Calculated properties

crystal; space group; method; SOC-induced valence-band spin splitting [meV]; valence-band spin-splitting coefficient α [eV Å]; conduction band spin-splitting energy [meV]; conduction band spin splitting parameter α_c [eV Å]
barium gallium fluoride (BaGaF5); C2/c, No. 15; r²SCAN + spin-orbit coupling; 0.00; 0.00; 0.00; 0.00
Cs3AuHF; P21/m, No. 11; r²SCAN + spin-orbit coupling; 0.00; 0.00; 0.00; 0.00